DFT results

Crystal & Space group & System & Method & Result \\
\hline
Hf2PbC & P63/mmc & +1.5% biaxial strain in the (0001) plane & r2SCAN+SOC & N(E) within ~0.2 eV of E$_F$ 0.370 states/eV per atom; E(ε) − E(0) 7.297 meV per atom; average in-plane normal stress (+ tensile, − compressive) 4.318 GPa \\
Be2PbSiP4 & I-4 & on the lattice of Be2GeSiP4 & SG4 & N(E) within ~0.2 eV of E$_F$ 0.037 states/eV per atom \\
D022 TaNi$_3$ & - & (001) in-plane biaxial strain of -3.6% & HISS & N(E) within ~0.2 eV of E$_F$ 0.224 states/eV per atom; ⟨v$_F$⟩ 6.971 10⁵ m/s; E(ε) − E(0) 42.70 meV per atom; average in-plane normal stress (+ tensile, − compressive) -17.51 GPa \\
Sc3In2Al & P4/mmm & - & r2SCAN & N(E) within ~0.2 eV of E$_F$ 0.763 states/eV per atom; ħω_p (directional average) 3.559 eV; ab-plane unscreened plasma frequency 3.698 eV; bulk resistivity × MFP, directional mean 17.27 10⁻¹⁶ Ω m²; ρ$_{0λ}$ within the basal plane 15.91 10⁻¹⁶ Ω m²; c-axis resistivity scaling figure of merit (ρ$_{0λ}$) 20.84 10⁻¹⁶ Ω m² \\
BaCaCu$_2$Ag$_2$ & P$\bar{3}$m1 & - & HSE06 & N(E) within ~0.2 eV of E$_F$ 0.261 states/eV per atom; shear modulus (VRH average) 15.35 GPa; VRH Young's modulus 40.58 GPa; C$_{11}$ 71.86 GPa; C$_{12}$ 26.58 GPa; C$_{13}$ 33.41 GPa \\
VWCN & P3m1 & +1.6% axial strain in the [11$\bar{2}$0] direction & HSE06 & N(E) within ~0.2 eV of E$_F$ 0.086 states/eV per atom \\
VMnFeSn & F$\bar{4}$3m & at the lattice parameters of TaMnFeSn & PBEsol & N(E) within ~0.2 eV of E$_F$ 0.321 states/eV per atom; ⟨v$_F$⟩ 1.865 10⁵ m/s; maximum local spin moment 0.001 Bohr magnetons \\
Fe$_2$Co$_2$PtNi & P4/mmm & - & PBEsol & N(E) within ~0.2 eV of E$_F$ 0.905 states/eV per atom; spin polarisation of the electronic states near the Fermi level -62.65 %; shear modulus (VRH average) 76.51 GPa; VRH Young's modulus 206.2 GPa; C$_{11}$ 272.8 GPa; C$_{12}$ 216.7 GPa \\
YPt$_2$Ga$_3$ & P6/mmm & - & AM05 & N(E) within ~0.2 eV of E$_F$ 0.351 states/eV per atom \\
MgSc$_2$Au & P4/mmm & - & SCAN+rVV10 & N(E) within ~0.2 eV of E$_F$ 0.705 states/eV per atom; ⟨v$_F$⟩ 3.959 10⁵ m/s \\
MgScTi & I4mm & - & HSE06 & N(E) within ~0.2 eV of E$_F$ 0.381 states/eV per atom; ⟨v$_F$⟩ 4.667 10⁵ m/s \\
AuMg2GaO4 & I-42m & on the lattice of AgMg2GaO4 & optPBE-vdW & N(E) within ~0.2 eV of E$_F$ 0.141 states/eV per atom \\
RuPt$_2$RhAl$_2$ & P$\bar{4}$m2 & - & r2SCAN+SOC & N(E) within ~0.2 eV of E$_F$ 0.991 states/eV per atom \\
ZrMo$_5$Ge$_2$ & P$\bar{4}$m2 & - & HSE06 & N(E) within ~0.2 eV of E$_F$ 0.391 states/eV per atom \\
AlPtCu4 & F-43m & on the lattice of MgPtCu4 & r2SCAN & N(E) within ~0.2 eV of E$_F$ 0.359 states/eV per atom; ħω_p (directional average) 5.388 eV; bulk resistivity × MFP, directional mean 11.47 10⁻¹⁶ Ω m² \\
Hf2PdAu & Fm-3m & - & LDA (VWN) & N(E) within ~0.2 eV of E$_F$ 1.013 states/eV per atom; ⟨v$_F$⟩ 4.343 10⁵ m/s \\
NbS2 & R-3m & - & LDA & N(E) within ~0.2 eV of E$_F$ 0.548 states/eV per atom; ⟨v$_F$⟩ 4.718 10⁵ m/s \\
TaTiGe2Si2 & Amm2 & - & AM05 & N(E) within ~0.2 eV of E$_F$ 0.510 states/eV per atom \\
ZrTiNi$_2$Cu$_2$In$_2$ & P$\bar{4}$m2 & at the lattice parameters of ZrTiPd$_2$Cu$_2$In$_2$ & r2SCAN & N(E) within ~0.2 eV of E$_F$ 0.512 states/eV per atom \\
Hf$_2$Si & I4/mcm & -1% axial strain in the [110] direction & r2SCAN+SOC & N(E) within ~0.2 eV of E$_F$ 0.353 states/eV per atom; E(ε) − E(0) 1.441 meV per atom; stress along the uniaxial loading direction (positive for tension) -2.490 GPa \\
RbF$_2$ & I4/mmm & at the lattice parameters of CsF$_2$ & r2SCAN+SOC & N(E) within ~0.2 eV of E$_F$ 1.321 states/eV per atom; ⟨v$_F$⟩ 1.385 10⁵ m/s \\
MgTiAu2Si2 & P-6m2 & - & PBEsol+SOC & N(E) within ~0.2 eV of E$_F$ 0.428 states/eV per atom; maximum local spin moment 0.165 Bohr magnetons; maximum absolute m$_{orb}$ over all atomic sites 0.007 Bohr magnetons \\
ScNbMoGa & P4mm & (110) in-plane biaxial strain of +1% & r2SCAN & N(E) within ~0.2 eV of E$_F$ 0.646 states/eV per atom; ⟨v$_F$⟩ 3.431 10⁵ m/s; E(ε) − E(0) 2.014 meV per atom; average in-plane normal stress (+ tensile, − compressive) 1.836 GPa \\
Sc$_3$Ru$_3$Ge$_2$Si & P$\bar{6}$2m & - & WC & N(E) within ~0.2 eV of E$_F$ 0.305 states/eV per atom \\